- Co2LiIO6 (R3): r²SCAN (remark: doubtful: it includes the strain energy of another functional's geometry) formation energy -1.06 eV per atom
- Ni7Ca3Si2 (R-3m): optB88-vdW (remark: doubtful: it includes the strain energy of another functional's geometry) formation energy -0.45 eV per atom
- Pt2Nb3TiTa2 (C2): SOGGA formation energy -0.49 eV per atom
- Ir3Mg2Sb (P-3m1): GGA-PBEsol formation energy -0.27 eV per atom
- NbMoVS6 (Cm), sheet, 1L: HSE06+D3(BJ) (remark: doubtful: it includes the strain energy of another functional's geometry) formation energy -0.99 eV per atom
- Ge5Se3S3 (Cm): HSE (remark: doubtful: it includes the strain energy of another functional's geometry) formation energy -0.11 eV per atom
- PtIrBaO6 (P312): r²SCAN formation energy -1.30 eV per atom
- CuPt4Fe3 (P4/mmm): r²SCAN (remark: doubtful: it includes the strain energy of another functional's geometry) formation energy -0.30 eV per atom